Calculated properties

ZrFe12 (Immm), neutral N interstitial, 26-atom cell, Fe-rich by vdW-DF-C09 (remark: doubtful: it includes the strain energy of another functional's geometry) => E$_{form}$ -2.47 eV
La2ZrO5 (Cmcm), neutral La vacancy, 32-atom cell by PBEsol => total magnetization of the cell 1 μB, largest atomic spin magnetic moment 0.533 μB